Relaxed structures from a DFT study of interstitial Ta at the 90° Shockley partial in Si (Fd-3m)

They can include metastable forms and reference structures, such as a clean host or a free molecule. Learned potentials proposed many of the starting structures, and made any amorphous part.

The defect in the dipole's cell (Si576Ta, charge +1), relaxed in r2SCAN:
577
Lattice="18.8433 -18.9121 -0.0004 21.0148 18.9121 -0.0003 0 0 15.3992" pbc="T T T"
Si 16.472 -12.977 0.034
Si 23.085 -12.993 0.043
Si 18.684 -12.195 0.033
Si 25.258 -12.161 0.039
Si 11.939 -9.828 0.024
Si 7.471 -6.651 0.045
Si 9.701 -5.783 0.042
Si 30.771 3.432 0.04
Si 30.743 5.836 0.028
Si 32.971 6.692 0.035
Si 26.264 9.04 0.008
Si 28.495 9.863 0.026
Si 15.17 12.171 0.021
Si 21.753 12.208 0.032
Si 17.346 12.994 0.026
Si 23.967 12.995 0.043
Si 21.01 -16.152 0.091
Si 16.582 -15.335 0.068
Si 9.688 -3.368 0.064
Si 31.817 -2.938 0.079
Si 5.062 -2.749 0.101
Si 38 -0.39 0.132
Si 35.393 2.776 0.067
Si 8.647 2.898 0.127
Si 4.342 3.566 0.097
Si 17.248 15.344 0.069
Si 23.867 15.356 0.081
Si 19.424 16.158 0.076
Si 2.478 0.401 0.176
Si 35.774 0.424 0.15
Si 4.734 -0.393 0.252
Si 31.497 -0.641 0.392
Si 9.083 0.619 0.531
Si 29.297 -0.542 1.311
Si 11.351 0.629 1.427
Si 15.733 -0.392 1.693
Si 24.672 0.367 1.739
Si 26.365 -3.697 1.778
Si 13.141 -3.468 1.823
Si 19.873 -3.544 1.839
Si 28.689 -2.958 1.83
Si 15.44 -2.737 1.822
Si 22.099 -2.737 1.839
Si 22.42 -0.399 1.797
Si 17.993 0.397 1.757
Si 18.287 2.745 1.82
Si 11.775 2.91 1.786
Si 20.527 3.548 1.837
Si 13.989 3.598 1.806
Si 14.054 5.936 1.845
Si 15.303 -9.822 1.923
Si 21.948 -9.844 1.921
Si 28.524 -9.8 1.871
Si 17.532 -9.048 1.915
Si 24.149 -9.044 1.915
Si 30.736 -6.777 1.874
Si 17.554 -6.687 1.877
Si 24.162 -6.695 1.88
Si 26.413 -6.025 1.877
Si 19.784 -5.902 1.873
Si 13.083 -5.847 1.877
Ta 26.841 -1.162 1.854
Si 25.02 2.696 1.883
Si 27.335 3.43 1.877
Si 27.368 5.831 1.906
Si 20.636 5.907 1.871
Si 29.615 6.647 1.948
Si 16.259 6.706 1.867
Si 22.872 6.691 1.883
Si 9.688 6.795 1.863
Si 29.613 9.047 1.949
Si 16.281 9.051 1.904
Si 22.902 9.056 1.917
Si 11.904 9.815 1.873
Si 25.133 9.841 1.929
Si 18.478 9.853 1.914
Si 17.702 -16.139 2.007
Si 19.899 -15.348 2.009
Si 13.122 -12.982 1.962
Si 19.791 -12.991 1.966
Si 15.343 -12.189 1.954
Si 21.99 -12.199 1.963
Si 10.82 -9.013 1.951
Si 10.825 -6.611 1.955
Si 32.92 -5.982 1.958
Si 6.315 -5.886 1.976
Si 32.857 -3.652 2.021
Si 6.239 -3.514 2.014
Si 34.996 -2.767 1.998
Si 8.46 -2.648 2.026
Si 32.024 2.716 1.97
Si 5.439 2.767 2.033
Si 34.233 3.563 1.981
Si 7.568 3.659 2.04
Si 7.509 5.991 1.97
Si 18.44 12.207 1.951
Si 25.106 12.213 1.962
Si 20.638 13.001 1.961
Si 20.532 15.358 2.001
Si 22.729 16.15 2.013
Si 1.409 -0.401 2.098
Si 34.763 -0.403 2.083
Si 39.017 0.411 2.083
Si 5.801 0.42 2.203
Si 32.559 0.392 2.173
Si 8.08 -0.311 2.39
Si 12.368 -0.302 3.42
Si 29.173 0.344 3.547
Si 14.661 0.408 3.594
Si 23.177 -3.553 3.742
Si 12.018 -2.643 3.741
Si 19.059 -0.399 3.689
Si 21.308 0.412 3.698
Si 14.997 2.751 3.722
Si 17.221 3.541 3.747
Si 10.774 3.757 3.736
Si 18.636 -9.843 3.846
Si 25.224 -9.831 3.848
Si 20.85 -9.056 3.841
Si 27.428 -9.075 3.808
Si 14.184 -9.026 3.845
Si 27.444 -6.757 3.833
Si 14.2 -6.652 3.807
Si 20.871 -6.699 3.801
Si 29.652 -6.049 3.803
Si 16.451 -5.894 3.798
Si 23.087 -5.906 3.8
Si 29.62 -3.738 3.811
Si 16.54 -3.534 3.755
Si 25.407 -2.81 3.754
Si 18.796 -2.749 3.759
Si 28.619 2.672 3.751
Si 21.615 2.758 3.759
Si 23.883 3.541 3.77
Si 17.326 5.898 3.786
Si 23.98 5.905 3.804
Si 10.782 6.062 3.777
Si 13 6.74 3.775
Si 19.542 6.698 3.799
Si 26.237 6.666 3.813
Si 13.003 9.06 3.796
Si 19.572 9.056 3.834
Si 26.262 9.051 3.848
Si 15.198 9.837 3.835
Si 21.788 9.846 3.844
Si 21.009 -16.153 3.943
Si 16.565 -15.344 3.925
Si 16.462 -12.984 3.889
Si 23.084 -12.996 3.895
Si 18.676 -12.202 3.886
Si 25.257 -12.164 3.89
Si 11.95 -9.813 3.874
Si 7.473 -6.652 3.896
Si 9.703 -5.783 3.893
Si 9.69 -3.368 3.915
Si 31.728 -2.804 3.899
Si 35.368 2.77 3.931
Si 30.849 3.498 3.886
Si 4.342 3.564 3.947
Si 30.779 5.877 3.876
Si 32.997 6.715 3.886
Si 28.497 9.862 3.876
Si 15.166 12.172 3.879
Si 21.753 12.207 3.881
Si 17.339 13.003 3.88
Si 23.968 12.994 3.891
Si 17.239 15.357 3.925
Si 23.866 15.355 3.932
Si 19.416 16.162 3.933
Si 5.062 -2.749 3.951
Si 31.401 -0.448 4.007
Si 37.944 -0.391 4.018
Si 2.478 0.401 4.03
Si 8.648 2.897 3.978
Si 26.023 -0.526 4.115
Si 4.735 -0.394 4.103
Si 35.686 0.411 4.059
Si 9.087 0.619 4.381
Si 28.043 -0.683 5.324
Si 11.356 0.63 5.276
Si 15.732 -0.393 5.545
Si 22.321 -0.399 5.633
Si 17.991 0.397 5.612
Si 24.539 0.409 5.643
Si 11.777 2.911 5.636
Si 28.525 -9.812 5.732
Si 30.739 -6.795 5.727
Si 17.552 -6.693 5.727
Si 24.122 -6.736 5.735
Si 26.323 -6.002 5.735
Si 19.783 -5.907 5.723
Si 13.081 -5.849 5.728
Si 26.377 -3.689 5.697
Si 19.886 -3.55 5.682
Si 13.14 -3.47 5.675
Si 28.548 -2.93 5.694
Si 22.123 -2.752 5.68
Si 15.439 -2.738 5.674
Si 18.285 2.745 5.67
Si 24.99 2.736 5.678
Si 27.324 3.429 5.651
Si 20.524 3.548 5.684
Si 13.991 3.597 5.655
Si 27.361 5.83 5.713
Si 14.055 5.936 5.696
Si 20.635 5.907 5.72
Si 16.26 6.704 5.717
Si 22.869 6.696 5.73
Si 9.689 6.787 5.718
Si 11.905 9.801 5.722
Si 13.102 -13.001 5.82
Si 19.783 -13.001 5.817
Si 15.327 -12.202 5.81
Si 21.979 -12.213 5.814
Si 21.931 -9.864 5.772
Si 15.296 -9.832 5.775
Si 17.526 -9.054 5.767
Si 24.124 -9.069 5.768
Si 10.817 -9.017 5.802
Si 10.824 -6.614 5.806
Si 6.316 -5.886 5.826
Si 32.898 -5.942 5.787
Si 32.816 -3.596 5.826
Si 34.963 -2.75 5.845
Si 7.509 5.988 5.822
Si 29.61 6.636 5.795
Si 16.28 9.049 5.754
Si 29.612 9.04 5.802
Si 22.901 9.06 5.765
Si 25.133 9.842 5.775
Si 18.477 9.854 5.762
Si 18.438 12.209 5.8
Si 25.106 12.214 5.81
Si 20.637 13 5.81
Si 17.696 -16.144 5.859
Si 19.892 -15.355 5.86
Si 6.241 -3.514 5.863
Si 8.461 -2.648 5.875
Si 1.407 -0.403 5.947
Si 39.013 0.409 5.936
Si 31.971 2.702 5.855
Si 5.439 2.766 5.883
Si 34.198 3.539 5.852
Si 7.568 3.657 5.891
Si 20.528 15.356 5.851
Si 22.726 16.149 5.863
Si 34.522 -0.411 5.958
Si 32.188 0.335 6.076
Si 5.803 0.419 6.052
Si 8.083 -0.311 6.239
Si 12.37 -0.303 7.271
Si 14.662 0.408 7.447
Si 27.814 0.357 7.411
Si 29.627 -6.052 7.626
Si 16.446 -5.902 7.648
Si 29.63 -3.744 7.608
Si 16.542 -3.54 7.603
Si 23.167 -3.548 7.619
Si 18.803 -2.754 7.607
Si 25.376 -2.756 7.596
Si 12.018 -2.644 7.591
Si 19.047 -0.4 7.553
Si 25.572 -0.39 7.568
Si 21.29 0.409 7.574
Si 28.372 2.665 7.62
Si 14.998 2.75 7.573
Si 21.611 2.756 7.605
Si 17.222 3.539 7.599
Si 23.881 3.542 7.611
Si 10.776 3.757 7.589
Si 17.327 5.895 7.635
Si 23.98 5.905 7.648
Si 10.783 6.061 7.633
Si 13.001 6.74 7.627
Si 19.542 6.697 7.648
Si 26.239 6.657 7.647
Si 13.002 9.06 7.648
Si 16.457 -12.989 7.74
Si 23.082 -12.999 7.745
Si 18.672 -12.206 7.736
Si 25.255 -12.167 7.741
Si 11.928 -9.844 7.726
Si 18.632 -9.847 7.698
Si 25.221 -9.836 7.697
Si 20.845 -9.058 7.693
Si 27.421 -9.07 7.658
Si 14.168 -9.046 7.695
Si 27.417 -6.755 7.653
Si 7.473 -6.654 7.745
Si 14.192 -6.665 7.657
Si 20.865 -6.701 7.657
Si 23.075 -5.903 7.654
Si 9.702 -5.784 7.743
Si 30.716 5.801 7.736
Si 32.95 6.668 7.739
Si 26.262 9.044 7.69
Si 19.573 9.056 7.682
Si 21.788 9.846 7.695
Si 15.193 9.852 7.674
Si 28.495 9.86 7.725
Si 15.155 12.193 7.709
Si 21.753 12.207 7.729
Si 17.333 13.007 7.726
Si 23.968 12.994 7.739
Si 21.008 -16.156 7.792
Si 16.558 -15.349 7.776
Si 9.69 -3.369 7.764
Si 31.752 -2.863 7.785
Si 5.063 -2.75 7.8
Si 37.901 -0.397 7.84
Si 35.361 2.763 7.783
Si 8.65 2.897 7.828
Si 30.72 3.384 7.75
Si 4.34 3.562 7.797
Si 17.223 15.36 7.767
Si 23.867 15.354 7.779
Si 19.403 16.161 7.776
Si 2.479 0.399 7.877
Si 35.621 0.397 7.871
Si 4.737 -0.395 7.952
Si 31.249 -0.589 8.121
Si 9.09 0.619 8.23
Si 29.015 -0.626 9.113
Si 11.358 0.629 9.126
Si 15.729 -0.394 9.401
Si 26.407 -3.599 9.519
Si 13.142 -3.471 9.524
Si 19.877 -3.548 9.542
Si 28.617 -2.903 9.504
Si 15.442 -2.74 9.523
Si 22.107 -2.745 9.541
Si 22.335 -0.392 9.508
Si 17.987 0.397 9.474
Si 24.562 0.418 9.487
Si 18.287 2.744 9.522
Si 24.957 2.754 9.548
Si 11.779 2.909 9.488
Si 20.527 3.547 9.537
Si 27.259 3.499 9.547
Si 13.994 3.596 9.507
Si 14.057 5.934 9.546
Si 21.942 -9.851 9.621
Si 15.292 -9.837 9.625
Si 28.519 -9.801 9.582
Si 17.522 -9.056 9.617
Si 24.137 -9.046 9.615
Si 30.726 -6.782 9.562
Si 17.548 -6.694 9.58
Si 24.152 -6.704 9.579
Si 32.904 -5.971 9.645
Si 13.081 -5.851 9.578
Si 19.778 -5.906 9.577
Si 26.355 -5.935 9.561
Si 20.636 5.906 9.57
Si 27.335 5.873 9.588
Si 16.262 6.707 9.562
Si 22.871 6.692 9.581
Si 9.687 6.795 9.57
Si 16.281 9.053 9.592
Si 22.902 9.056 9.615
Si 11.9 9.812 9.569
Si 25.134 9.839 9.621
Si 18.479 9.853 9.61
Si 18.439 12.208 9.643
Si 17.697 -16.144 9.705
Si 19.894 -15.352 9.708
Si 13.094 -13.011 9.667
Si 19.787 -12.997 9.666
Si 15.321 -12.207 9.657
Si 21.984 -12.204 9.663
Si 10.814 -9.02 9.652
Si 10.824 -6.616 9.656
Si 6.316 -5.886 9.674
Si 32.839 -3.638 9.697
Si 6.241 -3.515 9.711
Si 34.973 -2.756 9.705
Si 8.461 -2.648 9.724
Si 31.959 2.67 9.698
Si 5.441 2.766 9.732
Si 34.183 3.53 9.694
Si 7.569 3.658 9.74
Si 7.509 5.989 9.672
Si 29.596 6.636 9.651
Si 29.609 9.04 9.652
Si 25.106 12.212 9.657
Si 20.637 12.999 9.657
Si 20.527 15.356 9.694
Si 22.725 16.147 9.709
Si 1.395 -0.405 9.783
Si 34.591 -0.41 9.842
Si 38.993 0.404 9.76
Si 5.808 0.42 9.899
Si 32.301 0.323 9.983
Si 8.086 -0.311 10.087
Si 12.367 -0.303 11.123
Si 28.037 0.322 11.121
Si 25.75 -0.405 11.293
Si 14.659 0.409 11.301
Si 29.631 -3.742 11.449
Si 25.407 -2.74 11.437
Si 12.019 -2.644 11.44
Si 19.052 -0.4 11.414
Si 21.297 0.411 11.437
Si 28.405 2.663 11.445
Si 15.001 2.751 11.425
Si 10.774 3.755 11.437
Si 18.637 -9.842 11.546
Si 25.224 -9.826 11.544
Si 20.852 -9.051 11.54
Si 14.169 -9.044 11.545
Si 27.416 -9.042 11.506
Si 14.193 -6.664 11.508
Si 20.877 -6.693 11.504
Si 27.412 -6.717 11.496
Si 29.633 -6.047 11.479
Si 16.446 -5.901 11.5
Si 23.09 -5.89 11.498
Si 16.538 -3.539 11.457
Si 23.188 -3.535 11.463
Si 18.797 -2.752 11.464
Si 21.605 2.759 11.469
Si 17.225 3.542 11.451
Si 23.869 3.55 11.482
Si 17.327 5.9 11.485
Si 23.973 5.912 11.512
Si 10.783 6.059 11.478
Si 13 6.74 11.473
Si 19.546 6.695 11.501
Si 26.225 6.686 11.516
Si 13.003 9.061 11.491
Si 19.574 9.054 11.532
Si 26.255 9.063 11.55
Si 15.2 9.832 11.523
Si 21.791 9.841 11.546
Si 21.013 -16.153 11.638
Si 16.563 -15.345 11.621
Si 16.461 -12.985 11.586
Si 23.086 -12.994 11.593
Si 18.676 -12.201 11.583
Si 25.257 -12.16 11.589
Si 11.931 -9.841 11.575
Si 7.472 -6.651 11.595
Si 9.702 -5.783 11.592
Si 9.69 -3.368 11.614
Si 31.764 -2.885 11.642
Si 5.062 -2.751 11.647
Si 35.366 2.765 11.626
Si 30.736 3.393 11.592
Si 4.344 3.566 11.645
Si 30.724 5.808 11.583
Si 32.955 6.673 11.587
Si 28.494 9.864 11.575
Si 15.171 12.164 11.555
Si 21.754 12.203 11.578
Si 17.342 13 11.574
Si 23.97 12.988 11.589
Si 23.868 15.35 11.627
Si 17.241 15.352 11.616
Si 19.417 16.159 11.627
Si 37.945 -0.394 11.699
Si 2.482 0.401 11.711
Si 35.688 0.406 11.733
Si 8.648 2.896 11.677
Si 4.737 -0.395 11.792
Si 31.326 -0.602 11.999
Si 9.085 0.618 12.081
Si 29.069 -0.602 12.972
Si 11.352 0.629 12.977
Si 24.677 0.406 13.213
Si 15.73 -0.393 13.253
Si 22.408 -0.397 13.338
Si 17.988 0.399 13.327
Si 11.777 2.909 13.336
Si 28.522 -9.801 13.417
Si 30.742 -6.79 13.403
Si 17.556 -6.69 13.429
Si 24.16 -6.687 13.429
Si 19.79 -5.903 13.426
Si 26.356 -5.889 13.415
Si 13.081 -5.849 13.427
Si 13.139 -3.469 13.374
Si 19.889 -3.545 13.389
Si 26.418 -3.537 13.392
Si 28.64 -2.875 13.352
Si 15.437 -2.738 13.374
Si 22.125 -2.742 13.385
Si 18.289 2.747 13.378
Si 24.999 2.751 13.397
Si 20.531 3.547 13.402
Si 27.294 3.498 13.382
Si 13.991 3.6 13.355
Si 14.055 5.939 13.395
Si 20.636 5.906 13.427
Si 27.35 5.875 13.429
Si 16.261 6.706 13.415
Si 22.872 6.688 13.446
Si 9.687 6.794 13.413
Si 16.282 9.05 13.449
Si 11.905 9.806 13.416
Si 17.71 -16.138 13.549
Si 13.104 -13.001 13.514
Si 19.794 -12.99 13.513
Si 15.33 -12.2 13.505
Si 21.99 -12.196 13.51
Si 15.298 -9.831 13.473
Si 21.949 -9.841 13.47
Si 17.529 -9.051 13.466
Si 10.817 -9.015 13.5
Si 24.144 -9.033 13.463
Si 10.824 -6.613 13.505
Si 32.926 -6 13.487
Si 6.314 -5.885 13.525
Si 32.871 -3.675 13.53
Si 31.978 2.684 13.544
Si 34.2 3.54 13.54
Si 7.508 5.99 13.519
Si 29.606 6.647 13.496
Si 29.612 9.047 13.5
Si 22.902 9.054 13.473
Si 25.133 9.838 13.486
Si 18.48 9.85 13.46
Si 18.442 12.203 13.494
Si 25.105 12.211 13.515
Si 20.641 12.997 13.507
Si 20.535 15.353 13.545
Si 19.904 -15.345 13.554
Si 6.239 -3.513 13.562
Si 34.994 -2.764 13.552
Si 8.459 -2.648 13.574
Si 1.427 -0.402 13.63
Si 39.046 0.415 13.604
Si 5.438 2.767 13.581
Si 7.567 3.658 13.589
Si 22.732 16.147 13.558
Si 34.655 -0.411 13.687
Si 5.797 0.419 13.748
Si 32.386 0.342 13.814
Si 8.078 -0.311 13.938
Si 28.087 0.426 14.948
Si 12.363 -0.303 14.971
Si 25.734 -0.27 15.139
Si 14.653 0.41 15.147
Si 19.084 -0.399 15.248
Si 27.425 -9.058 15.346
Si 27.441 -6.734 15.308
Si 29.658 -6.057 15.324
Si 16.45 -5.896 15.346
Si 29.659 -3.749 15.281
Si 16.542 -3.535 15.303
Si 23.168 -3.532 15.331
Si 18.801 -2.748 15.305
Si 25.371 -2.723 15.321
Si 12.016 -2.643 15.29
Si 21.349 0.402 15.273
Si 21.633 2.75 15.322
Si 28.449 2.723 15.306
Si 14.995 2.752 15.272
Si 17.218 3.543 15.301
Si 10.774 3.757 15.285
Si 17.325 5.9 15.337
Si 10.782 6.062 15.326
Si 12.999 6.744 15.326
Si 13.002 9.066 15.346
Si 18.642 -9.837 15.395
Si 25.226 -9.826 15.39
Si 14.176 -9.035 15.393
Si 20.856 -9.048 15.39
Si 14.197 -6.657 15.355
Si 20.882 -6.692 15.357
Si 23.096 -5.887 15.351
Si 23.91 3.511 15.351
Si 23.99 5.884 15.365
Si 19.541 6.699 15.351
Si 26.245 6.651 15.378
Si 19.572 9.058 15.384
Si 15.2 9.837 15.381
Si 21.788 9.847 15.397
